[PBE0-D3(BJ)//ωB97X-D3(BJ)] reactant complex of the gas-phase ligand exchange Cu(dmap)2 + AlCl3 → Cu(dmap)Cl + Al(dmap)Cl2, doublet; dmap: 1-dimethylamino-2-propoxide (remark: not checked against measurements): enthalpy minus the summed enthalpies of the isolated reactants, all at 298 K = -249.9 kJ mol⁻¹
[r2SCAN-D4//ωB97X-D3(BJ)] the product complex of the gas-phase reaction MoO2Br2 + Si(OH)3(Si(OH)3) → MoO2(Si(OH)3)Br + SiBr(OH)3, singlet; second reactant: a molecular model of an oxygen vacancy, which is an Si-Si bond; surface modeled: silica (remark: not checked against measurements): enthalpy minus the summed enthalpies of the isolated reactants, all at 298 K = -59.2 kJ mol⁻¹
[r2SCAN-D4//ωB97X-D3(BJ)] pre-reaction complex of the gas-phase ligand exchange SiH2ClCH3 + AlH3 → SiH3Cl + AlH2(CH3), singlet state (remark: not checked against measurements): enthalpy minus the summed enthalpies of the isolated reactants, all at 298 K = -40.9 kJ mol⁻¹
[PBE0-D3(BJ)//ωB97X-D3(BJ)] encounter complex of Co(CO)3 and HBr en route to the oxidative-addition product CoHBr(CO)3 in the gas phase, total electron spin 1/2 (remark: not checked against measurements): enthalpy minus the summed enthalpies of the isolated reactants, all at 298 K = -23.3 kJ mol⁻¹
[PW6B95-D3(BJ)//ωB97X-D3(BJ)] complex between the products SiF3OC(CH3)(O) and HF of the gas-phase SiF4 + CH3C(O)OH protolysis, singlet state (remark: not checked against measurements): enthalpy minus the summed enthalpies of the isolated reactants, all at 298 K = 21.7 kJ mol⁻¹
[PW6B95-D3(BJ)//ωB97X-D3(BJ)] an intermediate of the gas-phase ligand exchange CoCl2 + Al(C2H5)3 → Co(C2H5)Cl + Al(C2H5)2Cl, quartet, with both the old and the new bonds (remark: not checked against measurements): enthalpy minus the summed enthalpies of the isolated reactants, all at 298 K = -147.1 kJ mol⁻¹
[PBE0-D3(BJ)//ωB97X-D3(BJ)] pre-reaction complex of the gas-phase ligand exchange ZrH2Cl2 + SiH4 → ZrH3Cl + SiH3Cl, singlet state (remark: not checked against measurements): enthalpy minus the summed enthalpies of the isolated reactants, all at 298 K = -46.1 kJ mol⁻¹
[ωB97M-V//ωB97X-D3(BJ)] the product complex of the gas-phase reaction Ru(C2H5)Cp(CO)2 + SiH(OSiH3)3 → RuH(C2H5)(CO)2 + Si(OSiH3)3(cyclo[CHCHCHCHCH]), singlet; second reactant: a molecular model of a hydride; surface modeled: silica (remark: not checked against measurements): enthalpy minus the summed enthalpies of the isolated reactants, all at 298 K = 65.6 kJ mol⁻¹
[r2SCAN-D4//ωB97X-D3(BJ)] initial complex formed between Nb(NH2)Cl4 and NH3 in the gas phase before protolytic cleavage to Nb(NH2)2Cl3 and HCl, singlet state (remark: not checked against measurements): enthalpy minus the summed enthalpies of the isolated reactants, all at 298 K = -82.5 kJ mol⁻¹
[PW6B95-D3(BJ)//ωB97X-D3(BJ)] reactant complex for gas-phase abstraction from WOCl4 by GeH3 to give WOCl3 and GeH3Cl, total electron spin 1/2 (remark: not checked against measurements; strong spin-orbit coupling is left out): enthalpy minus the summed enthalpies of the isolated reactants, all at 298 K = -31.8 kJ mol⁻¹
[ωB97M-V//ωB97X-D3(BJ)] the reactant complex of the gas-phase ligand exchange BBr2CH3 + Al(CH3)3 → BBr(CH3)2 + Al(CH3)2Br, singlet (remark: not checked against measurements): enthalpy minus the summed enthalpies of the isolated reactants, all at 298 K = -34.9 kJ mol⁻¹
[PW6B95-D3(BJ)//ωB97X-D3(BJ)] the reactant complex of the gas-phase ligand exchange Ni(CH3)Cl + Al(CH3)3 → Ni(CH3)2 + Al(CH3)2Cl, triplet (remark: not checked against measurements): enthalpy minus the summed enthalpies of the isolated reactants, all at 298 K = -124.3 kJ mol⁻¹
[ωB97M-V//ωB97X-D3(BJ)] product complex of the gas-phase ligand exchange Ni(CH2CHCH2)Cp + SiH2I2 → NiCpI + SiH2ICH2CHCH2, singlet state (remark: not checked against measurements): enthalpy minus the summed enthalpies of the isolated reactants, all at 298 K = -68.5 kJ mol⁻¹
[r2SCAN-D4//ωB97X-D3(BJ)] product complex of the gas-phase protolysis Rh(hfac)(CO)2 + HCl → RhCl(CO)2 + Hhfac, singlet; Hhfac: hexafluoroacetylacetone (enol), hfac: hexafluoroacetylacetonate (remark: not checked against measurements): enthalpy minus the summed enthalpies of the isolated reactants, all at 298 K = -11.1 kJ mol⁻¹
[r2SCAN-D4//ωB97X-D3(BJ)] protonolysis intermediate (PtF6 + HBr → PtBrF5 + HF, gas phase), triplet, whose only reacting bonds are the old Pt-F and the new H-F (remark: not checked against measurements; strong spin-orbit coupling is left out): enthalpy minus the summed enthalpies of the isolated reactants, all at 298 K = -44.0 kJ mol⁻¹
[ωB97M-V//ωB97X-D3(BJ)] post-reaction complex of the ligand exchange ScBr3 + In(CH3)3 → Sc(CH3)Br2 + In(CH3)2Br in the gas phase, singlet state (remark: not checked against measurements): enthalpy minus the summed enthalpies of the isolated reactants, all at 298 K = -134.1 kJ mol⁻¹